Simulation summary

| Compound | System | Method | Remark | Vacuum level offset between the modified and unmodified surfaces (modified minus unmodified), referenced to the bulk-like region of the slab [eV] |
|---|---|---|---|---|
| Ge(100)-(2×1), with one Cl on each dimer atom, after replacing 4.7 Cl per nm² by F | 1.28 nm² cell | RPBE//r2SCAN+rVV10 | r2SCAN+rVV10 missed its lab check on level shifts | 0.51 |